Computed values

Crystal & Space group & Case & Theory & Remark & Result \\
\hline
gas-phase dissociative ionization e⁻ + Mo(CO)5(NMe3) → Mo(CO)4(NMe3) + CO⁺ + 2 e⁻ & - & - & r²SCAN-D4//ωB97X-D3(BJ) & not checked against measurements & thermochemical threshold energy at 0 K 15.44 eV \\
prereaction complex for the ligand exchange Ru(CH$_{3}$)F$_{4}$(g) + Al(CH$_{3}$)$_{3}$(g) → Ru(CH$_{3}$)$_{2}$F$_{3}$(g) + Al(CH$_{3}$)$_{2}$F(g) & - & quartet & r²SCAN-D4//ωB97X-D3(BJ) & not checked against measurements & enthalpy at 298 K relative to the separated reactants -79.5 kJ/mol \\
reaction Ni(EtCp)2* → Ni(cyclo[C(CHCH3)CHCHCHCH])(EtCp)* + H* on Ni/Si-terminated NiSi(111) precovered with 2.6 Si per nm² & - & 1.54 nm² cell & rev-vdW-DF2 & this method missed its lab check on clean surfaces' barriers & activation barrier from the adsorbed reactant 1.06 eV; energy of the transition state relative to the gas-phase reactant -0.81 eV \\
hydroxylated α-cristobalite SiO$_{2}$(101) (single silanols, 4.9 OH/nm²) & - & band of the rock of CH3 bonded to C (mixed with the C-C stretch of CH3 bonded to C; 2 modes per cell) at the reacting site after the step O-H* + Ru(EtCp)(dmpd) → O-Ru(EtCp)* + Hdmpd (dmpd = 2,4-dimethylpentadienyl), 1.6 nm² cell & rev-vdW-DF2 & not checked against measurements; the product may have lower forms & infrared intensity (per cell, field normal to the surface) 1.4 km/mol \\
exit-channel complex of the gas-phase InF$_{3}$ + GeH$_{3}$ → InF$_{2}$ + GeH$_{3}$F abstraction & - & doublet & ωB97X-D3(BJ) & - & In-F distance (bond that the reaction breaks) 2.29 Å; In-F Mayer bond order (bond that the reaction breaks) 0.21; Ge-F distance (bond that the reaction forms) 1.81 Å; Ge-F Mayer bond order (bond that the reaction forms) 0.69 \\
a free-standing (001) film of 3 cation layers cut from α-PbO2-type (Pbcn) SnO2 & - & indexed on a 4.7 × 5.7 × 5.2 Å cell, bare & r²SCAN+rVV10 & not checked against measurements & surface stress along the cell's 4.72 Å edge (positive if tensile) 2.68 N/m; surface stress perpendicular to the cell's 4.72 Å edge (positive if tensile) 2.48 N/m; magnitude of the shear surface stress along the cell's 4.72 Å edge 0.00 N/m \\
zircon-type hafnium orthosilicate & - & pair made of boron incorporated on the silicon sublattice and antisite silicon on the hafnium sublattice, charge 0, spin 1/2, about C1 symmetry, nucleus: Si with 4 O at 1.59 to 1.66 Å, 3.13 Å from the atom with the most spin & r²SCAN on HSE06 geometries & a lower, rearranged state exists; the isotropic part lacks core polarization & isotropic ²⁹Si hyperfine coupling a 8.36 MHz; axial ²⁹Si hyperfine coupling b (A∥ = a + 2b) 0.83 MHz \\
atomic hydrogen adsorbed on the Si-terminated (10-12) surface of NbSi$_{2}$ with 13.7 preadsorbed oxygen atoms per nm² & - & 1.53 nm² cell & r²SCAN+rVV10//rev-vdW-DF2 & the same calculation in rev-vdW-DF2 missed its lab check on clean surfaces; the surface itself rearranges; the layer rearranges into a lower form than its reference; may include a further rebuilding of the surface & formation energy (against H2(g)) -0.57 eV; change in adsorption energy from the clean surface (positive if weaker) -0.03 eV \\
C$_{2}$H$_{5}$ on the (111) face of rhodium precovered by N,N′-dimethylacetamidinate at 2.5 per nm² & - & 1.57 nm² cell, Me-amd: N,N'-dimethylacetamidinate & RPBE//rev-vdW-DF2 & the same calculation in rev-vdW-DF2 missed its lab check on clean surfaces; the clean surface's cell may differ in width & change in adsorption energy from the clean surface (positive if weaker) 0.42 eV \\
sodium adatom on nickel (100) & - & - & transition-state theory on RPBE & the same calculation in r2SCAN+rVV10 missed its lab check on barriers; only a scale, as the barrier is under 3 kT & rate per path of hopping in the easiest direction (25 °C) 1e+11 s⁻¹; rate per path of hopping in the easiest direction (100 °C) 1.8e+11 s⁻¹; rate per path of hopping in the easiest direction (250 °C) 3.5e+11 s⁻¹; rate per path of hopping in the easiest direction (400 °C) 5e+11 s⁻¹ \\
W(110)-(2×1)-O surface, 0.5 ML O in threefold hollows & - & band of the rock of CH3 bonded to N (the highest in wavenumber of 3 such; one mode per cell) at the reacting site after the step SiMe3(NMe2) → SiMe3* + NMe2*, 1.1 nm² cell & r²SCAN+rVV10 & the product may have lower forms & share of the named motion in the band 74 % \\
Al7 N8 Sc1 & Cm & lead incorporated on the aluminum sublattice, an ordered alloy, on the 2a site with 4 N neighbours at a mean 1.91 Å & r²SCAN with HSE06 band edges & such peaks were too low in GaN; this method missed its lab check on levels & emission peak if radiative (hole capture at charge 0) 2.24 eV \\
InAlP$_{2}$ (P-4m2) with 6.25% of the P sites occupied by C (1.4×10²¹ cm⁻³) & - & ordered alloy, periodic array of neutral dopants, at the undoped r2SCAN lattice, no spin-orbit coupling & LAK on r²SCAN geometries & not checked against measurements & shift of the valence band edge on doping (aligned at the host's cores) 0.112 eV; spectral weight kept by the valence band edge 98 %; share of the valence band edge on C 5.1 %; shift of the conduction band edge on doping (aligned at the host's cores) 0.095 eV; spectral weight kept by the conduction band edge 98 %; share of the conduction band edge on C 2.5 % \\
h-boron nitride & - & pair made of beryllium incorporated on the boron sublattice and silicon incorporated on the boron sublattice, at the measured lattice, charge -1, spin 1/2, about C1 symmetry, nucleus: N with 2 B at 1.41 to 1.44 Å and 1 Si at 1.70 Å, 1.7 Å from the atom with the most spin & r²SCAN on HSE06 geometries & this charge is never the stable one & quadrupole coupling eQVzz/h of ¹⁴N -0.97 MHz; net spin on the atom (in its Voronoi cell) 0.056 electrons \\
amorphous Ga-Zn oxide (Ga:Zn = 2:1) & - & Ga atom (with a share of the trapped electrons; neighbours O at 1.91, 1.91, 2.04 and 2.28 Å; nearest metal Ga at 2.46 Å; 4.2 Å from the defect) at interstitial H (charge -1; as a hydroxyl; nearest metals Zn at 2.4 Å, Ga at 2.4 Å, Ga at 2.4 Å, Zn at 2.5 Å and Ga at 2.6 Å) & HSE06 on r²SCAN geometries & such values missed their lab check; a learned potential made the glass; metals trap two of the electrons; includes a lasting rearrangement of the glass & quadrupole coupling C_Q of ⁷¹Ga -25.6 MHz; field-gradient asymmetry η 0.51 \\
NH$_{2}$ on Ir(211) in the presence of preadsorbed EtCp (1.6 ligands/nm²) & - & 1.82 nm² cell & optB88-vdW//rev-vdW-DF2 & the same calculation in rev-vdW-DF2 missed its lab check on clean surfaces; the clean surface's cell may differ in width & change in adsorption energy from the clean surface (positive if weaker) 0.18 eV \\
gaseous GaC7H10N in the saturated vapor over solid Ga2(C5H4N)2(Me)4 (C5H4N has SMILES [c-]1ccccn1) & - & molecular crystal, space group C2/c, 4 formula units per primitive cell, an ordered model of a disordered crystal & PBE0-D4//rev-vdW-DF2 & the same calculation in rev-vdW-DF2 missed its lab check on differences between like compounds; melting and decomposition are ignored; this method overstates metal-organics' vapor pressures, on average over tenfold & mole fraction (at the temperature where the vapor pressure is 1 Torr) 7.1e-06 \\
an O vacancy with added H near the interface of HfO2/SiO2 on Si(001) (model 2) & - & 0.0 Å into the Si from interface 1, the upper (001) face of Si against SiO2 & HISS & one site in one model; shallow levels aren't counted & stable charge with the Fermi level at the VBM of Si 1 e; stable charge with the Fermi level at the CBM of Si -1 e \\
gaseous La(NH2)(NMe2)2⁻ & - & doublet, anion of: amidobis(dimethylamido)lanthanum & ωB97X-D3(BJ) & - & zero-point energy 4.981 eV \\
aqueous [Ni(C10H12N2O8)(OH)]³⁻ & - & octahedral, triplet, ligand bound by 2 amine N and 3 carboxyl O; ligand, in any protonation state: ethylenediaminetetraacetate & ωB97M-V/SMD//B3LYP-D4 with 12 explicit outer waters & - & total intrinsic atomic orbital charge on the outer waters -0.96 e \\
reaction Zr(MeCp)2* → Zr(cyclo[C(CH3)CHCCHCH])(MeCp)* + H* on Al-terminated D023-ZrAl3(110) & - & - & harmonic transition-state theory on r²SCAN+rVV10//rev-vdW-DF2 & the same calculation in rev-vdW-DF2 missed its lab check on barriers; an adsorbate's ring lies on the surface, and has nearly left its metal; the barrier may be too low, as DFT didn't follow the whole path & log10 of the backward rate constant in s⁻¹ (300 °C, per site at unit coverages) 3.1 \\
a Ga vacancy near the interface of SiO2 on the polar faces of Al0.25Ga0.75N & - & 5.8 Å into the Al0.25Ga0.75N from interface 1, the metal face, (0001), of Al0.25Ga0.75N against SiO2, at a site bonded to 4 N & r²SCAN & one site in one model; a metastable level in HSE06; the defect moves or rebonds away from this site; an unsure charge correction; a broken-symmetry spin state; the same calculation in HSE06 missed its lab check & transition level above valence band of Al0.25Ga0.75N (+3/0) 0.35 eV \\
HfO$_{2}$(-111) (monoclinic, hydroxylated, 2.3 terminal OH nm⁻² + 2.3 bridging OH nm⁻²) & - & N atom (in C16H40N4Ta; bonded to H, 2 C and Ta; donating an H bond to O) of reacted Ta(NtBu)(NEt2)3 (turned into C16H40N4Ta (with H from the slab, on O)), coverage 0.57 per nm² & r²SCAN+rVV10 & other products may be lower & bond length N-H 1.05 Å; shortest bond length N-C 1.48 Å; longest bond length N-C 1.49 Å; bond length N-Ta 2.26 Å; hydrogen-bond length from H to its acceptor (donated to O) 1.68 Å; height above the adsorbate-free surface's top heavy atom 1.9 Å \\
amorphous In-Ga-Zn-O (In:Ga:Zn = 2:3:1) & - & O atom (neighbours Ga at 1.90 Å (which has 3 O), In at 2.15 Å (6 O), In at 2.20 Å (5 O); 3.25 Å from the defect) at an O vacancy (charge 0; the missing O was bonded to 2 Ga and 1 Zn; nearest metals Ga at 1.6 Å, Ga at 1.7 Å, Zn at 2.7 Å, Ga at 3.4 Å and Zn at 3.5 Å) & r²SCAN ΔSCF & not checked against measurements; a learned potential made the glass & core-level O 1s binding-energy shift (relative to its element's mean in the defect-free film) -0.68 eV \\